At the PBEsol level, V3Zn(111) (Pm-3n) shows a work function of 4.1 eV.
According to r2SCAN, CaIr2GaSi(101) (P4/nmm) has a work function of 3.4 eV.
At the r2SCAN level, TiV6Ge(201) (Pm-3) shows a work function of 4.3 eV.
At the r2SCAN level, Zr2NiSi(012) (P2_1/m) (non-spin-polarized) shows a work function of 4.1 eV.
According to r2SCAN, the (102) surface of Mn2GaGe (P21) has a work function of 4.2 eV.
According to r2SCAN, the (121) surface of HoNiO3 (Pnma) has a work function of 6.0 eV.
According to r2SCAN, the (211) surface of Hf2TaGe2 (P4/mbm) has a work function of 4.1 eV.
According to r2SCAN, the (111) surface of Rh3CdB (Pm-3m) has a work function of 5.1 eV.
At the r2SCAN level, Sr2Ir2In(101) (C2/c) shows a work function of 3.3 eV.
At the r2SCAN+rVV10 level, AcIr2In2(213) (I4/mmm) shows a work function of 3.6 eV.
At the r2SCAN level, Tb2PtAl6Si4(10-17) (R-3m) shows a work function of 3.8 eV.
At the r2SCAN level, Sc5CN4(001) (I4/m) shows a work function of 4.2 eV.
According to r2SCAN+rVV10, BaGaGe(11-20) (P6_3/mmc) has a work function of 3.3 eV.
According to r2SCAN, CrB-type YCo(010) (Cmcm) has a work function of 3.1 eV.
According to r2SCAN, pyrite-type PtSb2(211) has a work function of 4.8 eV.
At the r2SCAN+rVV10 level, Hf2Sn(103) (Pnma) shows a work function of 4.0 eV.
At the r2SCAN level, the (001) surface of HfMoN (P4/nmm) shows a work function of 3.0 eV.
According to r2SCAN, In3O4(100) (Fd-3m) has a work function of 3.6 eV.
According to r2SCAN, DyRuB2(101) (Pnma) has a work function of 2.5 eV.
According to r2SCAN, Nb3C2(102) (Fddd) has a work function of 3.6 eV.
At the r2SCAN level, YAgIn2(021) (Cmcm) shows a work function of 3.5 eV.
At the PBEsol level, YRu3B2(10-11) (P6/mmm) shows a work function of 4.2 eV.
According to PBEsol, α2-Ti3Ga(30-31) has a work function of 4.1 eV.
At the r2SCAN level, Mo5GaC2(103) (Immm) shows a work function of 4.8 eV.